Calculated properties

We ran r2SCAN+D3(BJ) on LiVF6 (space group C2/m) (remark: without LO-TO splitting) and found that its highest phonon wavenumber at q = 0 (without LO–TO splitting) is 692 cm-1.